titanium antimonide Ti₄Sb (space group Imma), Sb-121 Mossbauer data
functional: r2SCAN
δIS (Sb, rel. to InSb): 2.97 mm/s
Sb quadrupole interaction eQV_zz: 3.12 mm/s
electric field gradient (EFG) Vzz at antimony nuclei: -7.12 ×10²¹ V/m²
quadrupole asymmetry parameter for antimony: 0.86

Ca-La-Ni compound CaLa₂Ni (space group Cmcm)
functional: r2SCAN
shortest La–Ni bond length: 2.77 Å
shortest Ca–Ni bond length: 3.02 Å

KAuPSe2S (space group C2/m)
functional: r2SCAN+rVV10
ΔHf: -0.59 eV atom⁻¹

C₅H₅NICl (space group P-1)
functional: r2SCAN+rVV10
elastic constant C11: 15.1 GPa
elastic constant C12: 6.6 GPa
elastic constant C13: 13.3 GPa
elastic constant C22: 18.4 GPa
elastic constant C23: 5.6 GPa
elastic constant C33: 18.1 GPa